HISS gives interstitial O near the interface of amorphous ZrO2 on amorphous Al2O3 (4.9 Å into the amorphous Al2O3 from interface 1, bonded to 2 Al + 1 O at charge +2, bonded to 4 Al at charge -2, Fermi level at the VBM of amorphous ZrO2, against O2 molecules) (remark: one site in one model; not checked against measurements) a formation energy of the defect with charge q = +1 of -0.65 eV and a formation energy of the defect with charge q = 0 of 1.02 eV.
r2SCAN+rVV10 predicts that the etch reaction PbF2(s) + CO(g) → PbF2(CO)(g) of periodic bulk crystal of PbF2 in Fm-3m has an overall reaction energy, normalized per atom removed of 2.33 eV.
r2SCAN on PBEsol geometries predicts that Ti on Nb's site at the 1/2⟨111⟩ edge dislocation in Nb in Im-3m (Burgers vector 1/2⟨111⟩, line along ⟨112⟩, glide plane (110), one defect per 8.0 Å of line) (remark: this method missed its lab check in other metals) has a segregation energy to the dislocation, sign chosen so that positive means attraction of 0.27 eV.
HSE06 predicts that the Hf-N pair (Hf_Zr–N_O) in monoclinic ZrO2 (charge 0, spin 1/2, on the O site with 3 Zr at a mean 2.09 Å, about C1 symmetry, nucleus: Zr with 6 O at 2.04 to 2.27 Å and 1 N at 2.20 Å, 2.2 Å from the atom with the most spin) (remark: this charge is never the stable one) has a ⁹¹Zr quadrupole coupling constant CQ of -28.5 MHz, a quadrupolar asymmetry parameter ηQ of 0.67, a spin density integrated over the atom's Voronoi cell of -0.007 electrons, a l = 0 projected spin population in the atom's PAW sphere of -0.003 electrons, an atomic d spin population ρd (PAW sphere) of -0.008 electrons and a f-orbital spin population in the atom's PAW sphere of 0.001 electrons.
LAK with a full core hole on r2SCAN geometries predicts that an O atom (neighbours In at 2.04 Å (which has 4 O), In at 2.12 Å (5 O), In at 2.21 Å (6 O), In at 2.35 Å (6 O)) in amorphous In-Ga-Zn oxide (In:Ga:Zn = 2:1:1) (defect-free, quenched sample 6, 1 eV broadening, energy scale calibrated to ZnO's measured peak) (remark: not checked against measurements; a learned potential made the glass) has a maximum cross-section σ_max of the 1st of 2 O K-edge absorption peaks of 0.82 Mb and a peak absorption cross section at the oxygen K edge (2nd peak out of 2) of 0.94 Mb.
r2SCAN gives a Ga dangling bond (backed by two As and one O) near the interface of Al2O3 on cation-terminated In0.5Ga0.5As(001) (0.5 Å into the In0.5Ga0.5As from interface 1, the upper cation-terminated (001) face of In0.5Ga0.5As against Al2O3, total charge 0, reaction: Ga-H → bare Ga + H on a nearby anion) (remark: one path at one site in one model; not checked against measurements) a forward energy barrier of 1.22 eV, an energy of the transition state relative to the final state of 0.25 eV and a reaction energy of 0.98 eV.
RPBE on r2SCAN geometries gives the oxygen recoil atom in Si2N2O (single 22.6 eV recoil event, 200-atom sinoite supercell with a > b > c at 0 K, struck atom 2-fold coordinated by Si, momentum along [-0.39 1 -0.21], at 48° to the direction of a bonded atom, initial line of flight passing 0.6 Å from the N atom 2.6 Å ahead) (remark: not checked against measurements) a highest potential energy of any trajectory frame, referenced to the ideal crystal of 16.95 eV.
ωB97M-V/SMD//B3LYP-D4 predicts that the aqueous cleavage of the Si-O bond of Si(OSiH3)2F-OSiH3 (a cluster model of SiO2) by H2SO4 (3 further explicit waters, etchant at 1 mol/L, its parts already together, associative path) (remark: this method missed its lab check) has a log10 k (Eyring, per bond, k in s⁻¹, 25 °C, 1 M preassociated etchant) of 0.0.
HSE06-D3(BJ)//r2SCAN+rVV10 predicts that the reaction Si-H* + AlEt3 → Si-Et* + AlHEt2 (ligand's swap with surface hydrogen) on Si(100)-(2×1), with one H on each dimer atom (1.18 nm² cell) (remark: not checked against measurements) has an Ea (from the adsorbed state) of 0.95 eV, a saddle-point energy relative to the reactant asymptote of 0.13 eV, a back-reaction barrier from the surface-bound products of 0.99 eV and an overall barrier for reaction and desorption, taken as the largest uphill energy difference from any earlier to any later state of 0.95 eV.
PBE0-D3(BJ)/SMD//B3LYP-D4 with no outer waters predicts that the aqueous conversion of [Ce(C2H6O7P2)(H2O)6]⁺ (capped square antiprismatic, doublet, ligand bound by 1 alcohol OH and 2 phosphoryl O, protonated at coordinated alcohol O and phosphoryl O ×2) to [Ce(C2H6O7P2)(H2O)5]⁺ (capped trigonal prismatic, doublet, ligand bound by 2 phosphoryl O, protonated at alcohol O and phosphoryl O ×2) (balanced by liquid water; ligand, in any protonation state: 1-hydroxyethane-1,1-diphosphonate) (remark: not checked against measurements) has a standard Gibbs energy change at 25 °C of -7.4 kJ mol⁻¹.
rev-vdW-DF2 gives interstitial H in the Mo(100) subsurface (1.3 H atoms/nm², lowest-energy site 2.15–4.3 Å below the surface) a ΔE_abs for ½ H2(g) → H(abs) (exothermic negative) of 0.47 eV.
optB86b-vdW on r2SCAN geometries predicts that a Co interstitial (Co_i) in Mo3Si in Pm-3n (remark: not checked against measurements) has a solution energy of Co relative to bulk Co of 4.27 eV.
rev-vdW-DF2 predicts that the reaction Ni(CH2CHCH2)(Cp)* → Ni(CH2CHCH2)* + (Cp)* on Si-terminated NiSi2(111) precovered with 15.6 Ni per nm² (slab area 1.15 × 10⁻¹⁴ cm² per cell) (remark: close to its periodic image, so may depend on the cell's size) has a dTS(Ni-C), breaking bond of 2.69 Å, a magnitude of the imaginary frequency at the transition state in the rigid-slab approximation of 85 cm⁻¹, a Bader charge on the adsorbate in the transition state (net) of -0.42 e and a ΔZPE‡ (forward) of 0.04 eV.
HSE06 on r2SCAN geometries gives a Zn atom (bonded to 4 O; 2.29 Å from the defect) at an O vacancy holding one H (charge +1; as H on metal; the missing O was bonded to 2 In and 2 Zn; nearest metals Zn at 1.5 Å, In at 2.2 Å, In at 2.3 Å, Zn at 2.3 Å and Zn at 3.4 Å) in a-In–Ga–Zn–O with cation ratio In:Ga:Zn = 3:1:1 (remark: such values missed their lab check; a learned potential made the glass) an electric quadrupole interaction constant C_Q(⁶⁷Zn) of 24.3 MHz.
DD-PBE0 on HSE06 geometries gives Rh on Ti's site in tetragonal SrTiO3 in I4/mcm (charge 0, spin 1/2, about C1 symmetry, nucleus: O with 1 Ti at 1.95 Å, 1 Rh at 1.96 Å and 3 Sr at 2.68 to 2.76 Å, 1.96 Å from the atom with the most spin, mean of 2 alike) (remark: some of the distortion may be the host's own) a Fermi contact hyperfine coupling a_iso of ¹⁷O of -3.03 MHz, an axial component of the ¹⁷O hyperfine tensor, (A∥ − A_iso)/2 of -10.9 MHz, an e²qQ/h for ¹⁷O of -4.80 MHz and a spin density integrated over the atom's Voronoi cell of 0.066 electrons.
r2SCAN predicts that Be-doped 3C-SiC (F-43m) with 3.12% of the C sites substituted (1.5×10²¹ cm⁻³) (periodic impurity array (q = 0), undoped r2SCAN latt. params., site sym. -42m, w/o SOC) (remark: not checked against measurements; another form is close in energy, and other methods may prefer it; the valence band edge is ill-defined) has a majority-spin VB edge shift (doped − undoped), lowest split level of -0.314 eV, a spectral weight of the lowest level of the split valence band edge (majority spin) of 61 %, an energy of the second-lowest majority-spin VBM-derived level relative to the undoped VBM of 0.743 eV, a spectral weight of the second-lowest VBM-derived level (majority spin) of 25 %, a change in energy on doping of the third-lowest level split from the valence band edge, majority spin of 0.787 eV and a spectral weight of the third-lowest level into which the valence band edge splits, majority spin of 12 %.